Simulation summary

[r²SCAN+rVV10] fluorinated α-Al2O3(1-102), with 8.2 terminal F and 8.2 bridging F per nm², etch step *AlF3 + HF(g) → *AlF3-F + H (on 1 O) (HF splitting its H-F bond), 1.22 nm² cell (remark: the saddle covers only a later part of the step; the surface is metastable, as it has a lower form): Al-F distance at the transition state (a bond that the reaction forms) = 1.74 Å, scissile F–H bond length in the transition structure = 1.08 angstrom, TS imaginary frequency (lower bound) = 651 cm-1